| compound | system | theory | result |
|---|---|---|---|
| cluster of 6 Bi atoms on Ru(0001) | lowest flat-lying form | r2SCAN+rVV10 | shortest Bi-Bi bond length in the cluster 3.19 angstrom; nearest-neighbor distance to a surface Ru atom 2.62 angstrom; Bader net charge on the supported cluster (positive = electron-deficient) 1.01 e; net spin magnetisation of the cluster by Hirshfeld partitioning 0.0 μ_B; adhesion energy relative to the free cluster frozen in its supported geometry (positive = bound) 19.09 eV |
| cluster of 3 Bi atoms on the 2×1-reconstructed Si(100) surface with one H adsorbed on each dimer atom | lowest heaped or upright form | r2SCAN+rVV10 | shortest Bi-Bi bond length in the cluster 2.86 angstrom; nearest-neighbor distance to a surface H atom 2.94 angstrom; Bader net charge on the supported cluster (positive = electron-deficient) 0.14 e; net spin magnetisation of the cluster by Hirshfeld partitioning 0.8 μ_B; adhesion energy relative to the free cluster frozen in its supported geometry (positive = bound) 0.49 eV |
| clean m-HfO₂(1̄11) surface with an adsorbed Bi_2 cluster | lowest heaped or upright form | r2SCAN+rVV10 | shortest Bi-Bi bond length in the cluster 2.64 angstrom; nearest-neighbor distance to a surface O atom 2.66 angstrom; Bader net charge on the supported cluster (positive = electron-deficient) 0.05 e; net spin magnetisation of the cluster by Hirshfeld partitioning 0.1 μ_B; adhesion energy relative to the free cluster frozen in its supported geometry (positive = bound) 0.54 eV |
| cluster of 3 Bi atoms on Mo(110) | lowest flat-lying form | r2SCAN+rVV10 | shortest Bi-Bi bond length in the cluster 3.33 angstrom; nearest-neighbor distance to a surface Mo atom 2.77 angstrom; Bader net charge on the supported cluster (positive = electron-deficient) -0.62 e; net spin magnetisation of the cluster by Hirshfeld partitioning 0.0 μ_B; adhesion energy relative to the free cluster frozen in its supported geometry (positive = bound) 10.76 eV |
| cluster of 6 Bi atoms on Ta(110) | lowest flat-lying form | r2SCAN+rVV10 | shortest Bi-Bi bond length in the cluster 3.19 angstrom; nearest-neighbor distance to a surface Ta atom 2.82 angstrom; Bader net charge on the supported cluster (positive = electron-deficient) -2.19 e; net spin magnetisation of the cluster by Hirshfeld partitioning 0.0 μ_B; adhesion energy relative to the free cluster frozen in its supported geometry (positive = bound) 18.90 eV |
| graphene-supported Bi_3 cluster | lowest heaped or upright form | r2SCAN+rVV10 | shortest Bi-Bi bond length in the cluster 2.87 angstrom; nearest-neighbor distance to a surface C atom 3.74 angstrom; Bader net charge on the supported cluster (positive = electron-deficient) 0.05 e; net spin magnetisation of the cluster by Hirshfeld partitioning 1.0 μ_B; adhesion energy relative to the free cluster frozen in its supported geometry (positive = bound) 0.38 eV |
| Bi_5 on 2D hexagonal BN (monolayer) | lowest heaped or upright form | r2SCAN+rVV10 | shortest Bi-Bi bond length in the cluster 2.96 angstrom; nearest-neighbor distance to a surface B atom 3.57 angstrom; Bader net charge on the supported cluster (positive = electron-deficient) 0.07 e; net spin magnetisation of the cluster by Hirshfeld partitioning 0.9 μ_B; adhesion energy relative to the free cluster frozen in its supported geometry (positive = bound) 0.63 eV |